Calculated properties

r²SCAN run on Ca5Sn in Cmmm finished: ⟨q_Bader⟩(Ca) = 0.58 e, ⟨q_Bader⟩(Sn) = -2.75 e
r2SCAN+rVV10 run on 2H-niobium disulphide finished: ⟨q_Bader⟩(Nb) = 1.83 e, ⟨q_Bader⟩(S) = -0.91 e
r²SCAN run on PtY8As3Se4 in R-3m finished: ⟨q_Bader⟩(Y) = 1.78 e, ⟨q_Bader⟩(Pt) = -2.33 e, ⟨q_Bader⟩(As) = -1.95 e, ⟨q_Bader⟩(Se) = -1.53 e
r²SCAN run on Ga2LaGe2 in I4/mmm finished: ⟨q_Bader⟩(La) = 1.56 e, ⟨q_Bader⟩(Ga) = -0.08 e, ⟨q_Bader⟩(Ge) = -0.70 e
r2SCAN+rVV10 run on CsTbCdSe3 in Cmcm finished: ⟨q_Bader⟩(Cs) = 0.81 e, ⟨q_Bader⟩(Tb) = 1.89 e, ⟨q_Bader⟩(Cd) = 0.65 e, ⟨q_Bader⟩(Se) = -1.12 e
r²SCAN run on La2AgAuGe2 in P-6m2 finished: ⟨q_Bader⟩(La) = 1.63 e, ⟨q_Bader⟩(Ag) = -0.57 e, ⟨q_Bader⟩(Au) = -1.03 e, ⟨q_Bader⟩(Ge) = -0.83 e
r²SCAN run on Rh5FeHf6 in Cmmm finished: ⟨q_Bader⟩(Hf) = 1.55 e, ⟨q_Bader⟩(Fe) = -0.99 e, ⟨q_Bader⟩(Rh) = -1.67 e
r²SCAN run on Ir2Rh4Sc2C in I4/mmm finished: ⟨q_Bader⟩(Sc) = 1.65 e, ⟨q_Bader⟩(Rh) = -0.34 e, ⟨q_Bader⟩(Ir) = -0.62 e, ⟨q_Bader⟩(C) = -0.70 e